Calculated properties

| Crystal | Symmetry | System | Functional | Remark | Effective mass of electrons [m_e] |
|---|---|---|---|---|---|
| CO2 (carbon dioxide) | P42/mnm, no. 136 | - | HSE12 | - | 0.70 |
| CsLiZnTe2 (cesium lithium zinc telluride) | I-4m2, no. 119 | - | WC | - | 0.18 |
| CsScH2P2O8 | P21/c | +4.5% uniaxial strain along [100], other dimensions held | r²SCAN | doubtful: two programs disagree under PBEsol | 4.64 |
| Al2 S1 Se1 | - | atomically thin sheet, in the unit cell of Ga2SeS | LDA+SOC | - | 0.47 |